KTaO3 (Pm-3m) | at 0 K, the Pockels tensor | largest clamped Pockels coefficient r 0.00 pm/V | largest clamped n³r over the permittivity along the field 0.00 pm/V | clamped n³r in the best direction 0.0 pm/V
Zn2ScAlO5 (P63/mmc) | at 0 K, the Pockels tensor | largest clamped Pockels coefficient r 0.00 pm/V | largest clamped n³r over the permittivity along the field 0.00 pm/V | clamped n³r in the best direction 0.0 pm/V
As2TeS2 (P21) | at 0 K, r²SCAN+rVV10 | largest clamped Pockels coefficient r 9.94 pm/V | largest clamped n³r 291.8 pm/V | clamped n³r over the permittivity along the field in the best direction 21.26 pm/V